{"formula": "Ni2AuCu8", "sg": "C2/m", "xc": "DFT (r2SCAN)", "lattice parameter a [Å]": 13.08, "lattice parameter b [Å]": 3.602, "unit-cell parameter c [Å]": 5.715, "density [g/cm^3]": 10.51, "average nearest-neighbor distance ⟨dNN⟩ [Å]": 2.480, "conventional-cell β [°]": 105.1}
{"formula": "SrCa3Ge2", "sg": "Pmc21", "xc": "DFT (r2SCAN)", "calculated VBM–CBM gap [eV]": 0.69}